When InGa4P2As3 (R3m) (+2.4% biaxial strain in the (0001) plane) is calculated with r2SCAN+rVV10+SOC, the calculated band-gap energy is 0.7 eV.
When WO3 (tungsten(VI) oxide) (Pbcn) (+1% uniaxial strain along [100], other dimensions held) is calculated with hybrid DFT (HSE06), the calculated band-gap energy is 2.8 eV. In the lab, unstrained WO3 (monoclinic) shows a band gap of 2.6 eV (approximate value).